CaZnO$_{2}$ (calcium zinc oxide) (P$\bar{4}$m2), -1.5% (001) biaxial strain; GGA-PBEsol; lowest optical phonon at the zone centre (negative if imaginary) 199.4 cm⁻¹